stannite CuZn2GaSe4 (I-42m) was studied in AMSET without the carriers' screening of phonons (r2SCAN's bands fitted to HSE06's, with spin-orbit coupling), where its AMSET hole drift mobility at T = 600 K equals 19 cm2/V·s, its (S²σ)_max for hole doping (AMSET, T = 600 K) equals 16.4 μW/(cm K²), its p-type Seebeck coefficient S (10¹⁹ cm⁻³, 600 K, AMSET) equals 418 μV/K, its ZT_max (p-type, T = 600 K, κph assumed) equals 0.57, its second-best-axis μp at 600 K computed with AMSET equals 18 cm2/V·s and its polar optical phonon scattering rate of holes in the pure crystal at 600 K equals 111.5 per ps. tetragonal Hg1 Li2 Si1 Te4 (I-42m, no. 121) was studied in AMSET without the carriers' screening of phonons (r2SCAN's bands fitted to HSE06's, with spin-orbit coupling), where its AMSET hole drift mobility at T = 600 K equals 10 cm2/V·s, its (S²σ)_max for hole doping (AMSET, T = 600 K) equals 7.1 μW/(cm K²), its p-type Seebeck coefficient S (10¹⁹ cm⁻³, 600 K, AMSET) equals 398 μV/K, its ZT_max (p-type, T = 600 K, κph assumed) equals 0.33, its second-best-axis μp at 600 K computed with AMSET equals 10 cm2/V·s and its polar optical phonon scattering rate of holes in the pure crystal at 600 K equals 203.6 per ps. Within AMSET without the carriers' screening of phonons (r2SCAN's bands fitted to HSE06's, with spin-orbit coupling), cubic NbCoSn intermetallic (F-43m, no. 216) is found to have an AMSET hole drift mobility at T = 600 K of 24 cm2/V·s, a (S²σ)_max for hole doping (AMSET, T = 600 K) of 128.5 μW/(cm K²), a p-type Seebeck coefficient S (10¹⁹ cm⁻³, 600 K, AMSET) of 594 μV/K, a ZT_max (p-type, T = 600 K, κph assumed) of 2.74, a second-best-axis μp at 600 K computed with AMSET of 24 cm2/V·s and a polar optical phonon scattering rate of holes in the pure crystal at 600 K of 58.6 per ps. rhombohedral Al1 As1 S1 Zn1 (R3m, no. 160) was studied in AMSET without the carriers' screening of phonons (r2SCAN's bands fitted to HSE06's, with spin-orbit coupling), where its AMSET hole drift mobility at T = 600 K equals 25 cm2/V·s, its (S²σ)_max for hole doping (AMSET, T = 600 K) equals 11.8 μW/(cm K²), its p-type Seebeck coefficient S (10¹⁹ cm⁻³, 600 K, AMSET) equals 346 μV/K, its ZT_max (p-type, T = 600 K, κph assumed) equals 0.36, its second-best-axis μp at 600 K computed with AMSET equals 35 cm2/V·s and its polar optical phonon scattering rate of holes in the pure crystal at 600 K equals 114.7 per ps. Within AMSET without the carriers' screening of phonons (r2SCAN's bands fitted to HSE06's, with spin-orbit coupling), Bi4Te5S (R-3m) (temperature: 600, bands: hse06, carriers: holes, doping: 19) is found to have an AMSET hole drift mobility at T = 600 K of 19 cm2/V·s, a second-best-axis μp at 600 K computed with AMSET of 24 cm2/V·s, a POP share of the total hole scattering rate at 600 K (pure crystal) of 86 %, a polar optical phonon scattering rate of holes in the pure crystal at 600 K of 134.8 per ps, a μh (p = 10¹⁹ cm⁻³, 600 K, AMSET) of 19 cm2/V·s and an AMSET electrical conductivity at 600 K for a hole concentration of 10¹⁹ cm⁻³ of 72 S/cm. Within AMSET without the carriers' screening of phonons (r2SCAN's bands fitted to HSE06's, with spin-orbit coupling), tetragonal copper gallium tin selenide (CuGaSnSe4) (I-4, no. 82) is found to have an AMSET hole drift mobility at T = 600 K of 20 cm2/V·s, a (S²σ)_max for hole doping (AMSET, T = 600 K) of 19.8 μW/(cm K²), a p-type Seebeck coefficient S (10¹⁹ cm⁻³, 600 K, AMSET) of 442 μV/K, a ZT_max (p-type, T = 600 K, κph assumed) of 0.72, a second-best-axis μp at 600 K computed with AMSET of 20 cm2/V·s and a polar optical phonon scattering rate of holes in the pure crystal at 600 K of 90.6 per ps. Within AMSET without the carriers' screening of phonons (r2SCAN's bands fitted to HSE06's, with spin-orbit coupling), tetragonal magnesium mercury telluride (MgHgTe2) (I-42d, no. 122) (temperature: 600, bands: hse06, carriers: holes, doping: 19) is found to have an AMSET hole drift mobility at T = 600 K of 11 cm2/V·s, a second-best-axis μp at 600 K computed with AMSET of 11 cm2/V·s, a POP share of the total hole scattering rate at 600 K (pure crystal) of 97 %, a polar optical phonon scattering rate of holes in the pure crystal at 600 K of 222.1 per ps, a μh (p = 10¹⁹ cm⁻³, 600 K, AMSET) of 11 cm2/V·s and an AMSET electrical conductivity at 600 K for a hole concentration of 10¹⁹ cm⁻³ of 17 S/cm. Within AMSET without the carriers' screening of phonons (r2SCAN's bands fitted to HSE06's, with spin-orbit coupling), pyrite-type MgSe2 (Pa-3) is found to have an AMSET hole drift mobility at T = 600 K of 12 cm2/V·s, a (S²σ)_max for hole doping (AMSET, T = 600 K) of 19.9 μW/(cm K²), a p-type Seebeck coefficient S (10¹⁹ cm⁻³, 600 K, AMSET) of 500 μV/K, a ZT_max (p-type, T = 600 K, κph assumed) of 0.79, a second-best-axis μp at 600 K computed with AMSET of 12 cm2/V·s and a polar optical phonon scattering rate of holes in the pure crystal at 600 K of 168.2 per ps.